Computed values

CaBi2 (Cmcm) by DFT-r2SCAN → width of the hyperbolic range of photon energy 0.36 eV, chroma C* 5, lightness L* 81, redness a* 5, yellowness b* 2, least plasma energy over polarisations 1.88 eV
Ca5RhSm2 (C2/m) by DFT-r2SCAN → width of the hyperbolic range of photon energy 0.00 eV, chroma C* 9, lightness L* 78, redness a* 2, yellowness b* 8, least plasma energy over polarisations 1.95 eV
Mg5In (Cmcm) by DFT-r2SCAN → width of the hyperbolic range of photon energy 0.00 eV, chroma C* 0.0, lightness L* 96, redness a* 0.00, yellowness b* 0.0, least plasma energy over polarisations 6.11 eV
Ca2Al3Zr14N19 (P3m1) by DFT-r2SCAN → width of the hyperbolic range of photon energy 0.00 eV, chroma C* 22, lightness L* 76, redness a* 2, yellowness b* 22, share of sunlight that a flat surface absorbs 51 %
Al6Ga (Pbcm) by DFT-r2SCAN → width of the hyperbolic range of photon energy 0.00 eV, chroma C* 0.0, lightness L* 96, redness a* 0.00, yellowness b* 0.0, least plasma energy over polarisations 5.45 eV
Au2K2Mg (Immm) by r²SCAN+rVV10 → width of the hyperbolic range of photon energy 0.60 eV, chroma C* 4, lightness L* 80, redness a* 1, yellowness b* 4, least plasma energy over polarisations 3.38 eV
Cl2LiNY2 (P-3m1) by r²SCAN+D4 → width of the hyperbolic range of photon energy 0.74 eV, chroma C* 19, lightness L* 69, redness a* 10, yellowness b* 17, least plasma energy over polarisations 0.65 eV
Cu4Ga9Mn2 (P-3m1) by DFT-r2SCAN → width of the hyperbolic range of photon energy 0.00 eV, chroma C* 3, lightness L* 83, redness a* -2, yellowness b* 2, least plasma energy over polarisations 3.02 eV
Ag4BaMg2 (I4/mmm) by DFT-r2SCAN → width of the hyperbolic range of photon energy 0.00 eV, chroma C* 8, lightness L* 86, redness a* 6, yellowness b* 5, least plasma energy over polarisations 3.98 eV
LaNiO3 (R-3c) by DFT-r2SCAN → width of the hyperbolic range of photon energy 0.00 eV, chroma C* 10, lightness L* 57, redness a* 0.00, yellowness b* 10, least plasma energy over polarisations 3.02 eV
GaLiMg (P4/nmm) by DFT-r2SCAN → width of the hyperbolic range of photon energy 0.00 eV, chroma C* 7, lightness L* 84, redness a* -3, yellowness b* -7, least plasma energy over polarisations 4.39 eV
Bi5Li3NiSr (P21/m) by DFT-r2SCAN → width of the hyperbolic range of photon energy 0.76 eV, chroma C* 10, lightness L* 84, redness a* -2, yellowness b* 10, least plasma energy over polarisations 1.33 eV
Ga6PdPt2 (P-3m1) by DFT-r2SCAN → width of the hyperbolic range of photon energy 0.00 eV, chroma C* 27, lightness L* 87, redness a* 0.00, yellowness b* 27, least plasma energy over polarisations 7.58 eV
NdScTe6 (C2/m) by r²SCAN+rVV10 → width of the hyperbolic range of photon energy 1.55 eV, chroma C* 4, lightness L* 74, redness a* -3, yellowness b* 2, least plasma energy over polarisations 0.61 eV
Cu5Li2Zn5 (P3m1) by DFT-r2SCAN → width of the hyperbolic range of photon energy 0.00 eV, chroma C* 40, lightness L* 95, redness a* -12, yellowness b* 38, least plasma energy over polarisations 6.78 eV
BiGaO2 (R-3m) by DFT-r2SCAN → width of the hyperbolic range of photon energy 1.01 eV, chroma C* 16, lightness L* 74, redness a* 15, yellowness b* -3, least plasma energy over polarisations 2.86 eV
B2Li4Si (P-6m2) by DFT-r2SCAN → width of the hyperbolic range of photon energy 0.95 eV, chroma C* 7, lightness L* 83, redness a* -4, yellowness b* 6, least plasma energy over polarisations 2.66 eV
ScCu3Al2 (P-3m1) by DFT-r2SCAN → width of the hyperbolic range of photon energy 0.00 eV, chroma C* 2, lightness L* 78, redness a* 0.00, yellowness b* 2, least plasma energy over polarisations 5.20 eV
N4YZr4 (I4/m) by r²SCAN+rVV10 → width of the hyperbolic range of photon energy 0.00 eV, chroma C* 11, lightness L* 83, redness a* -5, yellowness b* 10, least plasma energy over polarisations 3.77 eV
Ni2Rh2Ir (C2/m) by r²SCAN+rVV10 → width of the hyperbolic range of photon energy 0.00 eV, chroma C* 3, lightness L* 90, redness a* 0.00, yellowness b* 3, least plasma energy over polarisations 4.38 eV
LuSeSn (P4/nmm) by DFT-r2SCAN → width of the hyperbolic range of photon energy 0.77 eV, chroma C* 16, lightness L* 71, redness a* 5, yellowness b* 15, least plasma energy over polarisations 1.78 eV
PtTe3 (R-3m) by r²SCAN+rVV10 → width of the hyperbolic range of photon energy 0.00 eV, chroma C* 1, lightness L* 91, redness a* -1, yellowness b* 0.0, least plasma energy over polarisations 7.71 eV
Ag5In12Sn (I422) by DFT-r2SCAN → width of the hyperbolic range of photon energy 0.00 eV, chroma C* 1, lightness L* 93, redness a* 0.00, yellowness b* 1, least plasma energy over polarisations 5.58 eV
NaCaSi4 (R-3m) by DFT-r2SCAN → width of the hyperbolic range of photon energy 0.35 eV, chroma C* 7, lightness L* 63, redness a* 2, yellowness b* -7, least plasma energy over polarisations 2.23 eV